Calculations on a defect pair of O in an interstitial position and an Al substitutional (O_i–Al_Si) in elemental silicon-I (charge 0, spin 1/2, about Cs symmetry, nucleus: Si with 4 Si at 2.35 to 2.36 Å, 5.74 Å from the atom with the most spin) with DD-PBE0 on HSE06 geometries (remark: this charge is never the stable one; probably depends on the cell's size; sensitive to the k-mesh; the isotropic part lacks core polarization) yield an isotropic HFCC of ²⁹Si of -7.17 MHz and an axial component b of the ²⁹Si hyperfine tensor (A∥ = a + 2b) of -1.97 MHz. With r2SCAN on HSE06 geometries, we obtain for a defect pair of F in an interstitial position and a Mg-for-Si substitution (F_i–Mg_Si) in α-quartz silicon(IV) oxide [P3_221, #154] (charge -2, spin 1/2, about C1 symmetry, nucleus: Si with 4 O at 1.64 to 1.69 Å and 1 F at 1.77 Å, 1.67 Å from the atom with the most spin) (remark: the isotropic part lacks core polarization) an isotropic HFCC of ²⁹Si of 35.8 MHz and an axial component b of the ²⁹Si hyperfine tensor (A∥ = a + 2b) of -0.77 MHz. With r2SCAN on HSE06 geometries, we obtain for Ti on Si's site next to a vacancy of Si in 4H-SiC [P63mc] (4H polytype, charge -2, spin 1, on the hexagonal site of Si and the quasi-cubic site of Si, about Cs symmetry, nucleus: Si with 4 C at 1.84 to 1.91 Å, 3.65 Å from the atom with the most spin) (remark: the isotropic part lacks core polarization) an isotropic HFCC of ²⁹Si of 11.7 MHz and an axial component b of the ²⁹Si hyperfine tensor (A∥ = a + 2b) of 0.08 MHz. Calculations on As on N's site in β-Si3N4 [P63/m] (charge -1, spin 1/2, on the N site with 3 Si at a mean 1.74 Å, about C1 symmetry, nucleus: Si with 4 N at 1.72 to 1.80 Å and 1 Si at 2.44 Å, 2.44 Å from the atom with the most spin) with DD-PBE0 on HSE06 geometries (remark: this charge is never the stable one; the isotropic part lacks core polarization) yield an isotropic HFCC of ²⁹Si of -33.7 MHz and an axial component b of the ²⁹Si hyperfine tensor (A∥ = a + 2b) of -17.0 MHz.